Compound, Case, Theory, Remark, "Dissolution energy at the most favourable site (referenced to the free gas, negative for binding, 5-cell median) [eV]"
amorphous SiO2, one H2O molecule, r²SCAN on r²SCAN+rVV10 geometries, not checked against measurements; a learned potential made the glass, -0.32